First-principles data

DFT (r2SCAN) predicts that the Co_i-Zn_Si associate in diamond cubic silicon in Fd-3m (net spin moment: 1 μB for charge 0, 2 μB for charge -1) (remark: the spin is unsure; such barriers missed their lab check, and real ones can be far lower) has a Marcus capture barrier (electron capture at charge 0) of 1.14 eV.

PBEsol (partly with r2SCAN force constants) + T-matrix and Boltzmann transport gives Mn on Ga's site in wurtzite GaN in P63mc (charge +2, 2 unpaired electrons, no free-carrier scattering, averaged over directions) (remark: the same calculation in r2SCAN missed its lab check on dopants that give free carriers; the defect's scattering is probably a little low; leaves out scattering by the defect's spin or reorientation; the change in the bonds probably reaches beyond the atoms calculated; from a small supercell, whose images affect the defect strongly) a lattice thermal conductivity at 300 K (1e17 defects/cm³) of 224 W/(m K), a lattice thermal conductivity at 300 K (1e18 defects/cm³) of 222 W/(m K), a lattice thermal conductivity at 300 K (1e19 defects/cm³) of 206 W/(m K), a lattice thermal conductivity at 300 K (1e20 defects/cm³) of 147 W/(m K) and a lattice thermal conductivity at 300 K (1e21 defects/cm³) of 75.3 W/(m K).

transition-state theory on r2SCAN+rVV10 gives the reaction CH3* + H* → CH4(g) (recombinative desorption) at two bonded surface atoms (In-CH3 and Sb-H) on otherwise bare InSb(110) (slab model with a 1.80 nm² lateral cell) (remark: this method missed its lab check on barriers) a log10 of the rate constant of crossing the barrier in s⁻¹ (300 °C) of 1.6, a log10 of the rate constant of crossing the barrier in s⁻¹ (400 °C) of 3.3 and a log10 of the rate constant of crossing the barrier in s⁻¹ (500 °C) of 4.5.

optB88-vdW//rev-vdW-DF2 predicts that IrF6(ads) on CO-precovered Ir(211) with a CO areal density of 7.3 × 10^14 cm⁻² (slab area 1.09 × 10⁻¹⁴ cm² per cell) (remark: the same calculation in rev-vdW-DF2 missed its lab check on clean surfaces; the layer has a lower arrangement that the search missed) has an adsorption energy (negative if bound) of -2.87 eV.

rev-vdW-DF2 gives *H2O2 → *OOH + *H on PF3*-precovered Rh(111), 3.0 PF3* nm⁻² (slab area 1.01 × 10⁻¹⁴ cm² per cell) (remark: this method missed its lab check on clean surfaces' barriers; an adsorbed state may be short-lived; only an estimate, as no saddle converged; further bonds break past the saddle) a reverse activation barrier from the separately adsorbed products of 0.68 eV.

DFT (PBEsol) gives layered hexagonal AlN co-doped with 16.7 cat% Zn and 16.7 cat% Ti, held flat (in-plane lattice fixed to that of wurtzite (0001) at -2% biaxial strain, one Al32Zn8Ti8N48 special quasirandom structure) (remark: not checked against measurements) a lattice constant a of 3.105 Å and a lattice constant c of 4.629 Å.

hybrid DFT (HSE06) predicts that Ga on Al's site next to Hf on Al's site in theta-Al2O3 in C2/m (in its lowest form at each charge) (remark: not checked against measurements) has a relaxation volume (charge -1, Fermi level at the valence band top) of 13.7 Å³, a relaxation volume (charge -1, Fermi level at the conduction band bottom) of 6.4 Å³, a slope of the formation energy with tensile biaxial strain in the (001) plane (charge -1, Fermi level at the valence band top) of -205 meV/% and a slope of the formation energy with tensile strain under uniaxial stress along [100] (charge -1, Fermi level at the valence band top) of -23 meV/%.

PBE0-D3(BJ)//ωB97X-D3(BJ) predicts that the reactant complex of the gas-phase abstraction Pt(MeCp)(CH3)3 + O → Pt(cyclo[C(CH2)CHCHCHCH])(CH3)3 + OH (spin multiplicity 3) (remark: not checked against measurements) has an enthalpy at 298 K relative to the separated reactants of -55.8 kJ/mol.

rev-vdW-DF2 predicts that an ordered monolayer of the alcohol C4H10O (R-OH → RO* + H*, R = butyl, H* on a surface anion) on clean monoclinic ZrO2(-111) (areal density 2.25 nm⁻², 1-molecule supercell) (remark: not checked against measurements) has a reaction energy per molecule (from the uncoated surface and the gas, negative if favourable) of -1.73 eV and a reaction energy per area (from the uncoated surface and the gas, negative if favourable) of -3.9 eV/nm².

r2SCAN-D4//ωB97X-D3(BJ) gives the oxidative addition IrCl3(g) + CH3CH2I(g) → Ir(C2H5)Cl3I(g) (remark: the same calculation in ωB97M-V missed its lab check on activation energies; part of the path wasn't followed, so the barrier may be higher; strong spin-orbit coupling is left out; backside and radical paths weren't searched) an activation enthalpy at 298 K (from separated reactants, singlet path) of -39.5 kJ/mol.

HSE06 on r2SCAN+rVV10 geometries gives antipolar o-Hf0.5Zr0.5O2 (Pbca) with 3.12% of cation sites occupied by Mg and 6.25% by Ta (0 GPa, Zr15Hf14Ta2MgO64 quasirandom supercell, single configuration) (remark: not checked against measurements) an energy relative to the polar Pca21 phase of -9.7 meV per formula unit.

r2SCAN+rVV10 gives the band of the antisymmetric C-H stretch of CH2 bonded to two C (mixed with the antisymmetric C-H stretch of CH2 bonded to C and Si; one mode per cell) at the reacting site after the step O-H* + Si(nPr)Cl3 → O-Si(nPr)Cl2* + HCl on hydroxylated m-HfO2(-111) surface (OH coverage: 2.3 nm⁻² terminal, 2.3 nm⁻² bridging) (computational cell 1.3 nm² in area) (remark: such values missed their lab check in r2SCAN+rVV10; the product may have lower forms) a harmonic wavenumber of 3041 cm-1, an anharmonic wavenumber (Morse estimate) of 2911 cm-1 and a harmonic wavenumber with D in place of H of 2253 cm-1.

r2SCAN+rVV10//rev-vdW-DF2 gives Cu(iPr-amd) adsorbed on Al-terminated θ-CuAl2(001) precovered with 0.5 iPr-amd per nm² (1.83 nm² cell, iPr-amd: N,N'-diisopropylacetamidinate) (remark: the same calculation in rev-vdW-DF2 missed its lab check on clean surfaces) an adsorption energy (negative if bound) of -4.60 eV and a change in adsorption energy from the clean surface (positive if weaker) of 0.08 eV.

r2SCAN+rVV10 predicts that the band of the bend of NH bonded to two Si (mixed with the rock of CH3 bonded to N; antisymmetric Si-N stretch of NH bonded to two Si; one mode per cell) at the reacting site after the step N-H* + Hf(NMe2)4 → N-Hf(NMe2)3* + HNMe2 on amorphous Si3N4 surface terminated with 4.3 NH2 and 4.3 NH groups per nm² (computational cell 1.2 nm² in area) (remark: not checked against measurements; one small patch, and a learned potential made the glass; the product may have lower forms) has an infrared intensity (per cell, field normal to the surface) of 14 km/mol.

DFT (r2SCAN) predicts that an In atom (bonded to 5 O; 3.67 Å from the defect) at an O vacancy holding one H (charge -1; as H on metal; the missing O was bonded to 4 In; nearest metals In at 1.9 Å, In at 2.1 Å, In at 2.4 Å, In at 2.9 Å and Ga at 3.5 Å) in amorphous mixed oxide of indium, gallium and zinc in the atomic proportions 3:2:1 (remark: not checked against measurements; a learned potential made the glass; it may ionize in a larger cell; metals trap two of the electrons, and in HSE06 such forms are almost never as stable as charge +1; without the cell's charged background, about 0.2 eV higher per unit of positive charge; with the core hole its sign may differ) has an initial-state In 1s binding-energy shift (relative to its element's mean in the defect-free film) of -0.12 eV and an initial-state In 1s binding-energy shift (relative to the same atom without the defect) of 0.12 eV.

HSE06 on r2SCAN geometries predicts that an O atom (bonded to 2 Ga and 1 Zn; 2.77 Å from the defect) at an O vacancy holding two H (charge 0; as two H on metals; the missing O was bonded to 3 Ga; nearest metals Ga at 1.9 Å, Ga at 2.1 Å, Ga at 2.6 Å, Ga at 3.0 Å and Ga at 3.4 Å) in a-GaZnO (Ga:Zn = 5:1) (remark: such values missed their lab check; a learned potential made the glass; the sign means little, as η is near 1) has a quadrupole coupling C_Q of ¹⁷O of -5.49 MHz.